Simulation summary

When GaO₂Si [P6̄m2] is calculated with r²SCAN, the formation energy from the elements is -2.11 eV atom⁻¹. We ran r2SCAN+rVV10 on At₃O₄P [P2₁/m] and found that its density ρ is 5.96 g/cm³, its E_compound − E_competing phases is -8 meV per atom and its electronic DOS g(EF) is 0.11 per eV per atom. We ran diffusion Monte Carlo on cohesion (with LDA's fixed nodes) on SiCl4 [Pbcn] and found that its E_coh (DMC) is 3.51 eV atom⁻¹. We ran r2SCAN+U on titanium sesquioxide (Ti₂O₃) [Fddd] and found that its formation energy from the elements is -3.07 eV atom⁻¹. Measurements on Ti2O3 (R-3c) find a formation enthalpy of -1570 kJ/mol (298 K). When Co₃H₅Ti₂V [P4/nmm] (double counting: fixed, bands: r2scan, kelvin: 600) is calculated with r2SCAN+DMFT at 600 K with a fixed double counting, paramagnetic, the DMFT spectral gap in the paramagnetic state is 0.0 eV, the largest long-lived local moment along one axis in paramagnetic DMFT is 1.01 Bohr magnetons and the largest DMFT instantaneous on-site magnetic moment (z component) is 1.88 Bohr magnetons. When CoFeP [P6̄2m] is calculated with r2SCAN with spin-orbit coupling, self-consistent, the self-consistent r2SCAN magnetocrystalline anisotropy constant K is -0.13 MJ/m³ and the MAE per magnetic atom (r2SCAN, self-consistent) is -0.026 meV. When B₂C₅LiN [Imm2] is calculated with HSE06, the calculated electronic band gap is 1.10 eV. When CrInS₅Zn₂ [P3m1] is calculated with PET-OMat, harmonic, on a structure that the potential relaxed and DFT didn't, the lowest zone-center optical phonon frequency (MLIP, imaginary shown as negative) is 23 1/cm, the ω_max(Γ) (MLIP, no LO-TO splitting) is 383 1/cm, the lowest vibrational wavenumber among modes that double the unit cell (machine-learned force field, negative when imaginary) is 12 1/cm, the imaginary soft-mode frequency from an ML potential (most negative value, 0 if none) is 0 1/cm, the maximum phonon frequency (machine-learning potential) is 383 1/cm and the MLIP-predicted mean phonon wavenumber is 206 1/cm. We ran r²SCAN on GdInO₂ [P3m1] (remark: the magnetic order is undecided) and found that its total magnetic moment per atom is 0.00 μB/atom. When Li2Mn2GaTe5 [P1] is calculated with r²SCAN, the shear modulus G is 7 GPa and the elastic modulus is 19 GPa. We ran r2SCAN+U on Fe₅O₁₁OsSr [P6₃mc] and found that its total magnetic moment per atom is 0.67 μB/atom. When Co₈Fe₇Hf [Pm3̄m] is calculated with r²SCAN, the V/N is 12.0 Å³/atom. We ran r²SCAN on Ho3Co11B4 [P6/mmm] (remark: 4f moments left out; the magnetic order is undecided) and found that its maximum local magnetic moment is 1.97 Bohr magnetons, its magnetization is 0.60 T, its absolute value of the spin polarization at EF is 51 % and its magnetic energy difference ΔE = E_other − EFM (lowest-energy other order) is 3 meV per magnetic atom. Experimentally, Ho3Co11B4 (phase not stated) has a saturation moment per atom of 0.7656 μB (4.2 K, at 8 T). We ran r²SCAN on the (110) surface of cubic CaTiO3 [Pm-3m] (remark: perhaps lowered by a distortion) and found that its γ_surf is 3.49 J/m². When CInNi [Pm] is calculated with r²SCAN (remark: the magnetic order is undecided), the maximum local magnetic moment is 0.32 Bohr magnetons, the magnetization is 0.00 T, the absolute value of the spin polarization at EF is 0.00 % and the magnetic energy difference ΔE = E_other − EFM (lowest-energy other order) is -3 meV per magnetic atom. When Cu₂O₄Y [C2/c] is calculated with r2SCAN+DMFT at 600 K, paramagnetic, the largest DMFT instantaneous on-site magnetic moment (z component) is 0.91 Bohr magnetons and the largest long-lived local moment along one axis in paramagnetic DMFT is 0.71 Bohr magnetons.